DFT results

compound & space group & theory & remark & energy of mixing from BiSbSTe2 and BiSbSSe2 in the Cm structure [meV/atom] \\
\hline
BiSbSTeSe & No. 8 & optB86b-vdW & doubtful: it includes the strain energy of another functional's geometry & -8.579 \\